Si (space group Fd-3m, no. 227), ordered alloy with antimony at a site fraction x = 1/16 on the silicon sublattice, neutral Si15Sb cell of symmetry F-43m, in shear on (111) along [11-2], other stresses relaxed; DFT (PBEsol); true stress in shear at 21% strain 4.99 GPa; true stress in shear at 24.5% strain 5.37 GPa; true stress in shear at 28% strain 5.56 GPa; true stress in shear at 31.5% strain 5.57 GPa; true stress in shear at 35% strain 5.41 GPa
InP (space group F-43m, no. 216), under a constant hydrostatic pressure of 8 GPa, in shear on (111) along [11-2], other stresses relaxed, stress and strain counted from the hydrostatic state; DFT (PBEsol); true stress in shear at 21% strain 2.55 GPa; true stress in shear at 24.5% strain 2.57 GPa; true stress in shear at 26.2% strain 2.56 GPa; true stress in shear at 28% strain 2.48 GPa